Simulation summary

| Crystal | Symmetry | Method | Shear modulus [GPa] | Young's modulus [GPa] |
|---|---|---|---|---|
| LTO Nd2NiO4 | - | r²SCAN+U | 75 | 193 |
| Ga1 Si1 Ta3 | No. 65 | DFT (r2SCAN) | 127 | 318 |
| zinc-blende InN | - | DFT (r2SCAN) | 55 | 145 |
| N1 Ti3 | No. 194 | DFT (r2SCAN) | 36.9 | 103 |
| YAlS3 | Pnma | DFT (r2SCAN) | 31 | 81 |
| Cu1 Rb2 Ta1 Te4 | No. 70 | r²SCAN+rVV10 | 6 | 16 |
| Li3Mg2Sn3 | Immm | r²SCAN+rVV10 | 22 | 55 |
| Ga4 Ni1 Y1 | No. 63 | DFT (r2SCAN) | 53 | 134 |
| In1 O19 Ta7 | No. 188 | r²SCAN+rVV10 | 55 | 152 |
| Li1 Lu1 S1 Te1 | No. 156 | DFT (r2SCAN) | 19 | 49 |
| Mg1 Sb2 Te4 | No. 166 | r²SCAN+rVV10 | 20 | 49 |
| Rb2Cd2Si2O7 | P-31m | r²SCAN+rVV10 | 51 | 135 |
| Lu3 Sc1 | No. 194 | DFT (r2SCAN) | 36 | 87 |
| Rb3Se5 | P1 | DFT (r2SCAN) | 5 | 13 |
| Au1 Dy1 In2 | No. 139 | DFT (r2SCAN) | 34 | 89 |
| Ba3 Mn1 O9 Ta2 | No. 164 | DFT (r2SCAN) | 78 | 200 |